First-principles data

r2SCAN+rVV10 predicts that the band of the O-H stretch of hydrogen-bonded OH bonded to two Zr (the higher in wavenumber of 2 such; 2 modes per cell) at the reacting site after the step O-H* + SiMe3(NMe2) → O-SiMe3* + HNMe2 on hydroxylated monoclinic ZrO2(001) slab carrying 7.5 bridging OH groups per square nanometer (slab model with a cell area of 1.1 nm²) (remark: such values missed their lab check in r2SCAN+rVV10; the product may have lower forms; rough for a hydrogen-bonded group) has an anharmonic wavenumber (Morse estimate) of 3198 cm-1.